crystal	space group	method	result
MgZn5S2Se4	Cm	DFT-r2SCAN	mean bond length at the S site for 4-fold coordination 2.393 Å
Mg2ScWS3O3	P1	DFT-r2SCAN	mean bond length at the S site for 4-fold coordination 2.523 Å
Na2ZnSnSe2S2	C2	DFT-r2SCAN	mean bond length at the S site for 4-fold coordination 2.562 Å; mean bond length at the Se site for 4-fold coordination 2.666 Å
AgCuIn2SeSTe2	P1	DFT-r2SCAN	mean bond length at the S site for 4-fold coordination 2.478 Å
Al6C3Te2S	C2	DFT-r2SCAN	mean bond length at the S site for 4-fold coordination 2.441 Å; mean bond length at the Te site for 4-fold coordination 2.603 Å
CdZn3SeTeS2	Amm2	DFT-HSE06	mean bond length at the S site for 4-fold coordination 2.436 Å
Pb2SO	Pmc21	rVV10	mean bond length at the S site for 4-fold coordination 2.883 Å
Mg2Zn2Se3S	Pc	DFT-r2SCAN	mean bond length at the S site for 4-fold coordination 2.400 Å; mean bond length at the Se site for 4-fold coordination 2.516 Å
Al6C3TeS2	C2	DFT-r2SCAN	mean bond length at the S site for 4-fold coordination 2.391 Å; mean bond length at the Te site for 4-fold coordination 2.562 Å